EAM (force field) run on Al7Cu4Co (space group Cmm2) finished: lowest optical phonon at the zone centre (negative if imaginary) = -32.80 cm⁻¹
DFT (r2SCAN) run on Pt3Co4Nb2 (space group P-3m1) (remark: doubtful) finished: lowest optical phonon at the zone centre (negative if imaginary) = 73.59 cm⁻¹
EAM (force field) run on Ag4Cu5 (space group I4/m) finished: lowest optical phonon at the zone centre (negative if imaginary) = -36.25 cm⁻¹
optB88-vdW run on AgY (space group Cmcm) finished: lowest optical phonon at the zone centre (negative if imaginary) = 82.61 cm⁻¹
MACE-MPA-0 (machine-learned potential) run on CoRh3Bi4P4 (space group P1) finished: lowest optical phonon at the zone centre (negative if imaginary) = 53.62 cm⁻¹
hybrid DFT (HSE06) run on Nb2Ti2BiSb (space group I4mm) finished: lowest optical phonon at the zone centre (negative if imaginary) = 84.12 cm⁻¹
hybrid DFT (HSE06) run on AlAgPtRh (space group F-43m) finished: lowest optical phonon at the zone centre (negative if imaginary) = 107.1 cm⁻¹
MACE-MPA-0 (machine-learned potential) run on Al4NiCuRu2 (space group P4mm) finished: lowest optical phonon at the zone centre (negative if imaginary) = 94.24 cm⁻¹
MACE-MPA-0+D3(BJ) (machine-learned potential) run on CaS2O5 (space group C2/c) finished: lowest optical phonon at the zone centre (negative if imaginary) = -88.53 cm⁻¹
DFT-PBEsol run on BaV5O8 (space group P4/m) finished: lowest optical phonon at the zone centre (negative if imaginary) = 128.4 cm⁻¹
MACE-MPA-0 (machine-learned potential) run on Li2BaSnSTeSe2 (space group Cm) finished: lowest optical phonon at the zone centre (negative if imaginary) = 51.75 cm⁻¹
MACE-MPA-0 (machine-learned potential) run on In2Au5Ag (space group Pmm2) finished: lowest optical phonon at the zone centre (negative if imaginary) = 37.07 cm⁻¹